First-principles data

ordered W₀.₅Mo₀.₅Ru (P4/mmm, tetragonal) by TM (remark: doubtful: it includes the strain energy of another functional's geometry) => formation energy from the elements 0.07 eV/atom
CuPdAu2Ni2Sn4 (P3m1), 2 + 2 superlattice by optPBE-vdW (remark: doubtful: it includes the strain energy of another functional's geometry) => formation energy from the elements -0.12 eV/atom
LiLuPdSi (F4̄3m, cubic) by HSE => formation energy from the elements -0.80 eV/atom
Ag2AlInSe4 (Pm), 1 + 1 superlattice by HSE (remark: doubtful: it includes the strain energy of another functional's geometry) => formation energy from the elements -0.57 eV/atom
TaNbB₃ (C2/m, monoclinic), 2:2 superlattice by r²SCAN => formation energy from the elements -0.80 eV/atom
Ba₂Sr₂SbBiO (Cm, monoclinic), 2:2 superlattice by MACE-MPA-0 (machine-learned potential) => formation energy from the elements -1.52 eV/atom
Co₃Ni (C2/m, monoclinic) by PET-OMat-S (machine-learned potential) => formation energy from the elements 0.01 eV/atom
Sr3MgSe4 (P4/mmm) by PET-MAD-S 1.6 (machine-learned potential) => formation energy from the elements -2.09 eV/atom